Calculated properties

We ran r2SCAN on monoclinic Sc3Co6Cd2In (#12) and found that its total magnetic moment per atom is 0.42 μ_B/atom. When monoclinic MgMn2O3 (#12) is calculated with optB88-vdW, the total magnetic moment per atom is 0.00 μ_B/atom.